DFT results

With rev-vdW-DF2, we obtain for Mg_4/1T-HfS₂ (monolayer) (prior to any reaction with the substrate) (remark: the same calculation in r2SCAN+rVV10 missed its lab check; the flat form isn't level) an E(heaped or upright) − E(flat-lying) of -0.06 eV.
Calculations on a Ge-site vacancy close to the SiO₂/Si₀.₂₅Ge₀.₇₅(001) interface with relaxed Si₀.₂₅Ge₀.₇₅ (4.7 Å deep on the Si₀.₂₅Ge₀.₇₅ side of interface 2, site with 3 Ge and 1 Si bonds, EF = E_VBM(Si₀.₂₅Ge₀.₇₅), μ from Ge) with r2SCAN (remark: one site in one model; includes a wider rearrangement of the stack; not checked against measurements) yield a formation energy of the 0 charge state of 3.09 eV.